We ran r2SCAN+rVV10 on NiAu2Bi4 (No. 166) and found that its density of states at the Fermi energy is 0.52 per eV per atom.